At the rev-vdW-DF2 level, the band of the antisymmetric Ge-H stretch of GeH2 bonded to two Ge (one mode per cell) at the reacting site after the step Ge2H6(g) → Ge2H5* + H* (at neighbouring atoms of two dimers in one row (bare Si and bare Ge)) on clean Si(001)-2×1 (2.4 nm² cell) (remark: the product may have lower forms) shows a mean bond length ⟨r⟩ of the stretching bonds of 1.541 angstrom.